Simulation summary

AlMe2Cl on the (110) face of bare Mo, adsorbed as the whole molecule, 0.89 per square nanometre by rev-vdW-DF2 (remark: the same calculation in r2SCAN+rVV10 missed its lab check; at best metastable, as a reacted form is lower in r2SCAN+rVV10) => Ead with ½ E([AlMe2Cl]2) as the gas-phase reference -1.38 eV
monoclinic gallium oxide, C_i center, charge 0, on the O site with 3 Ga at 1.84 to 1.94 Å, atom: Ga with 1 C at 1.97 Å and 5 O at 1.97 to 2.23 Å, 2.0 Å from the defect by PBEsol ΔSCF on r2SCAN geometries (remark: such values missed their lab check, which had only other elements) => Ga 2p binding energy shift with respect to the corresponding site in the pristine bulk -0.46 eV, Ga 2p XPS chemical shift vs. the mean of all gallium sites in the defect-free crystal -0.53 eV
Heusler ScNi2Sn, r2SCAN lattice parameters and atomic positions by HSE06 + Boltzmann transport with a constant mean free path (remark: the same calculation in r2SCAN missed its lab check) => ordinary RH (295 K, B → 0) 3.55 ×10⁻¹⁰ m³/C
wurtzite AlN (P63mc), vacancy of Al next to interstitial H, charge 0, spin 1, about Cs symmetry, nucleus: Al with 4 N at 1.83 to 1.92 Å, 3.15 Å from the atom with the most spin, mean of 2 alike by DD-PBE0 on HSE06 geometries (remark: the isotropic part lacks core polarization) => ²⁷Al Fermi contact coupling A_iso -4.35 MHz, ²⁷Al anisotropic hyperfine constant b (A∥ = a + 2b) -0.24 MHz
SiH4(ads) on bare α-phase MoO3(010), adsorbed as the whole molecule, 0.77 per square nanometre by rev-vdW-DF2//r2SCAN+rVV10 (remark: not checked against measurements; at best metastable, as a reacted form is lower in r2SCAN+rVV10) => binding energy to the surface (negative if bound) -0.15 eV
CHCO* dissociation to CHC* + O* at the (111) surface of platinum by harmonic transition-state theory on rev-vdW-DF2 (remark: this method missed its lab check on barriers) => lg(k_fwd/s⁻¹) at 200 °C -16.9, lg(k_fwd/s⁻¹) at 300 °C -11.7, lg(k_fwd/s⁻¹) at 400 °C -8.1, log10 of the reverse rate constant in s⁻¹ at 300 °C, per site at unit coverages 1.9
electron-induced ion-pair dissociation of gaseous SnF4(AsH3) into AsH3⁺ and SnF4⁻ by ωB97M-V//ωB97X-D3(BJ) (remark: not checked against measurements) => thermochemical threshold at 0 K 7.65 eV
(110)-oriented silicon in which every top surface atom carries one H atom, etch step (*Si)(*SiH)SiF2 + HF(g) + NH3(g) → (*SiH)SiF3 + *SiH + NH3(g) (HF breaking the Si-Si back bond, with NH3 as the proton's relay; once the site has reacted with 1 HF), computational cell spanning 1.25 nm² in the surface plane by r2SCAN+rVV10 (remark: not checked against measurements) => total adsorption energy of the two co-adsorbed reactants (negative for exothermic adsorption) -1.02 eV, overall reaction energy (isolated reactants to isolated products) -1.99 eV, reaction energy from separated reactants to adsorbed products -2.28 eV, energy required to desorb the volatile reaction product 0.30 eV
NH2O⁻ attack on a Si(OSiH3)F2-OSiH3 cluster representing SiO2 with Si–O bond rupture in aqueous medium, 3 extra explicit H2O, [etchant] = 1 M, associative pathway by PBE0-D3(BJ)/SMD//B3LYP-D4 (remark: this method missed its lab check) => activation free energy at 25 °C (largest rise from the reactants or any earlier minimum) 66.3 kJ/mol, log10 of the per-bond transition state theory rate in s⁻¹ at 25 °C in 1 M etchant 1.2
glassy Y2Si2O7, reaction Y-O + H2O → Y-OH + H-O of one molecule with one Y-O bond, for one 2.32 Å bond chosen for a low-energy transition state, attacked Y bonded to 8 O, leaving O bonded to 1 Si and 2 Y at 100° and 163° to that bond by r2SCAN+rVV10 (remark: not checked against measurements; a learned potential made the glass; other bonds change too; the search is unsure in glasses with a metal) => pre-reactive complex energy relative to the separated reactants (free molecule and empty glass) -1.74 eV
amorphous Ga-Zn-O with Ga:Zn = 1:1, O atom (bonded to 2 Ga and 1 Zn; 3.10 Å from the defect) at an O vacancy holding two H (charge 0; as two H on metals; the missing O was bonded to 2 Ga and 2 Zn; nearest metals Ga at 1.9 Å, Zn at 2.3 Å, Zn at 2.7 Å, Zn at 3.0 Å and Ga at 3.0 Å) by DFT-r2SCAN (remark: not checked against measurements; a learned potential made the glass; with the core hole its sign may differ) => initial-state O 1s core-level binding energy shift relative to the O average in the defect-free film 0.28 eV, O 1s BE shift (initial state only, same atom, defective minus pristine) -0.12 eV
one Hf atom on defect-free freestanding single-layer 1H-MoSe2 by RPBE on r2SCAN+rVV10 geometries (remark: not checked against measurements; the top is a crossing of two electronic states; a lower path may be missing; the highest hop lies on one face, not in the crossing; assumes that the spin changes freely; a lower state that displaces an atom of the sheet isn't counted) => penetration barrier through the sheet from the most stable site 1.17 eV
the gas-phase reaction MoCl5 + Si(NH2)3 → MoCl4 + SiCl(NH2)3, second reactant: a molecular model of a K centre, which is a threefold Si with an unpaired electron; surface modeled: silicon nitride by r2SCAN-D4//ωB97X-D3(BJ) (remark: not checked against measurements; the pair has a much lower bound form, so the molecule may stay on the site instead) => ΔHr(T = 298 K) -285.3 kJ/mol
initially bare β-Si3N4(10-10), after adsorbing 4.5 HCl per nm², reaction HCl(g) → HCl(surface, split or whole), 1.32 nm² cell by RPBE//r2SCAN+rVV10 (remark: not checked against measurements; a rebuilt layer, which a real surface needn't reach) => average ΔE of reaction over the coverage range from zero to the present coverage -3.17 eV, interval-averaged reaction energy (coverage from 3.0/nm² to the current coverage) -2.24 eV
amorphous SiO2 slab bearing 4.1 OH per square nanometer of surface, band of the umbrella of CH3 bonded to Si (2 modes per cell) at the reacting site after the step O-H* + O-SiMe2(NMe2)* → (O)2SiMe2* + HNMe2 (earlier: SiMe2(NMe2)2 binds at O-H and loses NMe2 as HNMe2), cell covering 1.5 square nanometres by r2SCAN+rVV10 (remark: such values missed their lab check in r2SCAN+rVV10; one small patch, and a learned potential made the glass; the product may have lower forms) => intensity-weighted band center in the harmonic approximation 1279 1/cm, harmonic vibrational frequency upon H-to-D isotopic substitution 1021 1/cm
a free-standing (011) film of 8 cation layers cut from polar orthorhombic (Pca21) ZrO2, polar axis c, with 1 HF taken up on each face per 38 Å² cell by one-shot HSE06 on r2SCAN+rVV10 orbitals and geometries (remark: this method missed its lab check; it may have no barrier to the lower form; sensitive to the arrangement of H; only metastable; the k-mesh can miss a band edge) => bulk-referenced IP on the positive side of the polarization 7.77 eV, ionization energy (IE) from the bulk VBM at the face with negative polarization charge 9.57 eV